WSb [P6_3/mmc], constrained to the CrSb lattice by revTPSS → density of states within about 0.2 eV of the Fermi energy 1.039 states/eV per atom
tetragonal PtS, -2% (001) biaxial strain by PBEsol → out-of-plane strain ε_⊥ for the (001) orientation 1.756 %
CuIn2Sn2 [I4/mmm] by PET-OMAD-S (machine-learned potential) → formation enthalpy 0.05 eV/atom
ZnCl2 [R-3m] by rVV10 → shear modulus (VRH average) 12.19 GPa, VRH Young's modulus 32.00 GPa, elastic modulus C11 73.70 GPa, elastic modulus C12 32.76 GPa, elastic modulus C13 11.23 GPa
cubic double perovskite Ba2YNbO6, +0.75% (001) biaxial strain by PBEsol (remark: doubtful) → hole effective mass m_h* harmonically averaged over directions 1.421 m_e
Ba2LuVO6 [Fm-3m] by PBE+U → largest local spin magnetic moment μ_spin 0.000 μ_B
Hf3GeO8 [Pmmm] by r2SCAN+rVV10 (remark: doubtful: it includes the strain energy of another functional's geometry) → formation enthalpy -3.37 eV/atom
Co3Ni2Si10 [C2/m], -2% uniaxial strain along [100] by r2SCAN → distance from Co to its farthest first-shell neighbor 2.319 Å, average lateral strain 0.542 %